Computed values

Formula, Space group, System, Method, Remark, Result
FePdNi, I4mm, "(100) surface, 3.9 Å film", EAM (force field), -, specific surface energy 1.88 J/m²
TaYN2O, "Pmc2_1, orthorhombic", "(010) surface, 12.2 Å thick film", HSE06 hybrid DFT, -, specific surface energy 0.85 J/m²
distrontium copper trioxide, "Immm, orthorhombic", "substitutional vanadium on the strontium site, 1-in-10 replacement", vdW-DF-C09, doubtful: it includes the strain energy of another functional's geometry, substitution energy 1.81 eV
Al11FeLa, "P-1, triclinic", -, HSE12, -, electronic DOS in a window of about ±0.4 eV centered on the Fermi energy 0.341 states/eV per atom
WZr2Si2, "P4/mbm, tetragonal", -, HSE03, -, incompressibility 185 GPa
SnCdS2, "P6_3mc, hexagonal", -, mBEEF, -, me* 0.38 m_e
Zn2Cd2SSeTe2, Amm2, -, Stillinger-Weber (force field), -, Voigt–Reuss–Hill shear modulus 27.11 GPa; modulus of elasticity (Hill average) 70.61 GPa; maximum zone-centre phonon frequency ω_max of the modelled cell 407.6 cm^-1; enthalpy of mixing ΔH_mix from the Amm2 end members Cd4SSeTe2 and Zn4SSeTe2 11.83 meV/atom; Poisson's ratio νH in the Hill approximation 0.302; polycrystalline longitudinal sound velocity 4.168 km s⁻¹
Cu2NiPt, "I4/mmm, tetragonal", "neutral nickel on the copper site (NiCu), supercell size: 32 atoms", r2SCAN meta-GGA, "doubtful: the cells may be in different spin or electronic states, so their differences needn't come from the stated change", electronic DOS in a window of about ±0.4 eV centered on the Fermi energy 0.895 states/eV per atom
AlIn3P2Sb2, "Cmm2, orthorhombic", "substitutional arsenic on the antimony site (AsSb), 1-in-8 replacement", r2SCAN meta-GGA, -, substitution energy -0.55 eV
Co3Rh, "P4/mmm, tetragonal", "(110) surface, 3.6 Å thick film", r2SCAN meta-GGA, -, electronic DOS in a window of about ±0.2 eV centered on the Fermi energy 0.917 states/eV per atom; spin polarisation near the Fermi level -60.70 %; largest local magnetic moment (spin contribution) 2.033 μ_B
Pd2TiZr, "P4/mmm, tetragonal", "(110) surface, 8.7 Å thick film", HSE06 hybrid DFT, -, calculated energy band gap 0.00 eV
ZnAgNi2F8, "Cmmm, orthorhombic", -, HISS, not the ground state, largest local magnetic moment (spin contribution) 1.805 μ_B
Al3Ga2N4P, "R3m, rhombohedral", -, HISS, -, electronic DOS in a window of about ±0.4 eV centered on the Fermi energy 0.033 states/eV per atom
Ag3Au12Mn, "P4/mmm, tetragonal", "neutral silver vacancy (VAg) (site 1 of 2), 32-atom supercell, referenced to the pure elements", PET-OMat-S (machine-learned potential), -, ΔEf 0.55 eV
AgYSeTe, "Cmm2, orthorhombic", "neutral tellurium on the selenium site (TeSe), 32-atom supercell, referenced to the pure elements", r2SCAN+D3(BJ)-ATM, -, ΔEf 0.76 eV
ZnCoY2, "Fm-3m, cubic", -, SCAN+rVV10, doubtful: it includes the strain energy of another functional's geometry, formation energy from the elements -0.22 eV atom⁻¹